Calculated properties

With PET-OMat-S (machine-learned potential), we obtain for W$_{4}$S$_{5}$Se$_{3}$ (Pm) (Pm order with 55% unlike pairs) (remark: doubtful: it includes the strain energy of another functional's geometry) an energy relative to the Pm order with 35% unlike pairs of -7.776 meV/atom.